Calculated properties

Within r²SCAN, hexagonal Mg<sub>3</sub>BN<sub>3</sub> [P6<sub>3</sub>/m] (remark: without LO-TO splitting) is found to have a highest zone-center phonon of 1004 cm-1.
Within HSE, tetragonal SnSi<sub>2</sub> [I-4m2] (using the GeSi<sub>2</sub> cell parameters) is found to have a theoretical smallest direct gap of 0.553 eV.
Within GGA-PBEsol, monoclinic Ta<sub>10</sub>NbV [C2/m] (remark: without LO-TO splitting) is found to have a highest zone-center phonon of 201 cm-1.
tetragonal YPt<sub>3</sub>P [P4mm] (-1% (001) biaxial strain) was studied in r²SCAN, where its volume equals 17.1 Å³/atom.
rhombohedral KCoSe<sub>2</sub> [R3m] was studied in LDA (remark: without LO-TO splitting), where its highest zone-center phonon equals 274 cm-1.
Within HSE, orthorhombic MnGa [Cmcm] is found to have a lowest optical phonon at the zone centre (negative if imaginary) of 72.84 cm⁻¹.
Within r²SCAN, CoNbO3 [R-3] (remark: not the ground state) is found to have a volume of 11.0 Å³/atom.
Within r2SCANh, CsNa2BiBr6 [R3] (-1.2% biaxial strain in the (0001) plane) is found to have a theoretical band gap of 4.55 eV.
tetragonal TiNbGa<sub>2</sub> [P4/mmm] was studied in GGA-PBEsol, where its volume equals 15.5 Å³/atom.
Within vdW-DF-C09, monoclinic K<sub>3</sub>CrMo<sub>2</sub>O<sub>6</sub> [C2/m] (remark: not the ground state) is found to have a density of states within about 0.4 eV of the Fermi level of 0.222 states/eV per atom, a spin polarisation near the Fermi level of 4.59 % and a largest spin moment on one atom of 2.519 μB.
As measured, unstrained CrSi2 (P6222) has a smallest direct gap of 0.67 eV (optical absorption). Within HSE, C40 CrSi<sub>2</sub> (-1% (0001) biaxial strain) is found to have a theoretical smallest direct gap of 1.685 eV.
Within r²SCAN, rhombohedral Be<sub>3</sub>CdS<sub>3</sub>Se [R3m] is found to have an electron effective mass of 0.40 m_e.
Within GGA-PBEsol, Na2PbSnCl6 [R3] is found to have a theoretical smallest direct gap of 3.107 eV.
Experimentally, ZnSiP2 (I-42d) at ambient pressure has a density of 3.39 g/cm³ (X-ray). Experimentally, ZnSiP2 (tetragonal, I-42d) at ambient pressure has a = 5.407, c = 10.451 Å. Within r²SCAN, chalcopyrite ZnSiP<sub>2</sub> (under 2.5 GPa pressure) is found to have a lattice constant a of 5.331 Å, a lattice constant c of 10.38 Å, a density of 3.498 g/cm³, a mean distance to the nearest neighbour of 2.265 Å, a shortest distance from Zn to its first shell of neighbours of 2.339 Å and a longest distance from Zn to its first shell of neighbours of 2.339 Å.
Within r2SCAN+rVV10, RbMgSbCl6 [P312] is found to have a formation energy of -1.73 eV/atom.
Within rSCAN, CsCl-type CoSi [Pm-3m] is found to have a largest spin moment on one atom of 0.977 μB.
GaAl3PAs3 [Cm] was studied in r²SCAN, where its static dielectric constant equals 10.7.
monoclinic Cs<sub>5</sub>RbAu<sub>2</sub>Br<sub>4</sub> [C2] was studied in GGA-PBEsol (remark: doubtful), where its hole mass (harmonic mean over directions) equals 1.275 m_e.
Within r²SCAN, trigonal AcHgO<sub>6</sub>I [P312] (-1.5% (0001) biaxial strain) (remark: without LO-TO splitting) is found to have a highest zone-center phonon of 717 cm-1.
Lu2C3N6 [R-3c] (-0.8% uniaxial strain along [1-100]) was studied in GGA-PBEsol, where its energy relative to the unstrained cell equals 0.135 meV/atom and its uniaxial stress, positive in tension equals -0.358 GPa.
rhombohedral ZrNbC<sub>2</sub> [R3m] was studied in PBEsol+SOC (remark: doubtful: it includes the strain energy of another functional's geometry), where its formation energy equals -0.52 eV/atom.
triclinic H<sub>2</sub>GaCl<sub>5</sub> [P1] was studied in LDA, where its formation energy equals -1.08 eV/atom.
YMn2SnSi [Cmcm] was studied in GGA-PBEsol, where its volume equals 17.5 Å³/atom.
Within HSE, orthorhombic SiGeO<sub>4</sub> [P222<sub>1</sub>] ((2,2) superlattice) is found to have a theoretical band gap of 6.51 eV.
Hf2FeRh [P4/mmm] was studied in PET-OMat-S (machine-learned potential), where its bulk modulus equals 167 GPa.
Within r²SCAN, monoclinic IrClBr<sub>3</sub> [Cc] (remark: doubtful: it includes the strain energy of another functional's geometry) is found to have a formation energy of -0.47 eV/atom.
rhombohedral In<sub>3</sub>Al<sub>4</sub>P<sub>6</sub>As [R3m] was studied in r²SCAN, where its formation energy equals -0.55 eV/atom.
Within HSE06+BSE, monoclinic K<sub>5</sub>H<sub>3</sub>F<sub>2</sub> [C2/m] is found to have a binding energy of the lowest direct exciton of 1.355 eV, an energy of the lowest bright exciton of 3.865 eV and a refractive index at 589 nm with excitons of 1.759.
Within r²SCAN, cubic NiGe [P2<sub>1</sub>3] is found to have a longitudinal speed of sound in a polycrystal of 4.896 km/s, a transverse speed of sound in a polycrystal of 2.191 km/s and an elastic Debye temperature of 315.0 K.
monoclinic TlCdFBr<sub>2</sub> [P2<sub>1</sub>/m] (+1% (001) biaxial strain) was studied in rVV10, where its theoretical smallest direct gap equals 2.803 eV.
hexagonal Ba<sub>2</sub>PdAuP<sub>2</sub> [P-6m2] (under 4 GPa pressure) was studied in rev-vdW-DF2 (remark: doubtful: the average over energy may be far from the value at the Fermi level itself, and can even change the other way), where its density of states within about 0.2 eV of the Fermi level equals 0.221 states/eV per atom.
tetragonal Ti<sub>2</sub>Au [I4/mmm] was studied in GGA-PBEsol, where its density of states within about 0.2 eV of the Fermi level equals 0.504 states/eV per atom, its mean Fermi velocity equals 3.814 10⁵ m/s, its shear modulus (Hill average) equals 54.50 GPa, its Young's modulus (Hill average) equals 145.8 GPa, its elastic constant C11 equals 224.0 GPa and its elastic constant C12 equals 79.55 GPa.